Computed values

Mn2LaSiN in No. 63, -0.75% uniaxial strain along [100]; HSE06 (remark: doubtful: the gap is so narrow that the bands may be crossed or inverted); calculated E_gap: 0.14 eV